Relaxed structures from a DFT study of these cases:
- a layer of atomic H on the W(110) surface; 10.5 H atoms/nm²
- subsurface interstitial H under the W(110) surface
- the transition state for diffusion of H into the W(110) surface
- inward diffusion of H at the W(110) surface
- outward diffusion of H at the W(110) surface

They can include metastable forms, forms that only their symmetry keeps from distorting, and reference structures, such as a clean host or a free molecule. Many lattices were held, and may come from another functional. Learned potentials proposed many of the starting structures, and made any amorphous part.

A slab (6 H and 48 W atoms), relaxed in rev-vdW-DF2 with the first 16 atoms held:
54
Lattice="7.7703 0 0 -2.5901 7.3259 0 0 0 24.7" pbc="T T F"
W 0 0 5.5
W 2.59 0.916 5.5
W 5.18 1.831 5.5
W 0 2.747 5.5
W 2.59 3.663 5.5
W 5.18 4.579 5.5
W 0 5.494 5.5
W 2.59 6.41 5.5
W 3.885 0 7.743
W 6.475 0.916 7.743
W 1.295 1.831 7.743
W 3.885 2.747 7.743
W -1.295 3.663 7.743
W 1.295 4.579 7.743
W 3.885 5.494 7.743
W -1.295 6.41 7.743
W 0.002 0 9.991
W 2.591 0.915 9.991
W 5.181 1.831 9.991
W -0.001 2.746 9.989
W 2.589 3.662 9.992
W 5.179 4.581 9.991
W -0.001 5.495 9.993
W 2.59 6.411 9.99
W 3.885 0.002 12.236
W 6.479 0.909 12.226
W 1.295 1.832 12.233
W 3.883 2.746 12.225
W 6.475 3.659 12.23
W 1.288 4.581 12.226
W 3.884 5.493 12.232
W -1.292 6.414 12.233
W 0.001 0.004 14.492
W 2.581 0.911 14.501
W 5.211 1.781 14.482
W -0.014 2.739 14.486
W 2.534 3.674 14.474
W 5.212 4.619 14.471
W 0.003 5.495 14.484
W 2.587 6.394 14.491
H 4.212 3.209 15.12
W 6.462 0.899 16.726
W 1.269 1.809 16.692
W 6.479 3.64 16.69
W 1.262 4.535 16.662
W 3.812 5.474 16.7
W -1.31 6.379 16.681
W 1.272 7.256 16.693
W 3.822 2.69 16.798
H 0.414 0.533 17.816
H 5.574 2.391 17.836
H 5.524 5.093 17.759
H 2.98 6.922 17.827
H 2.955 1.426 17.879
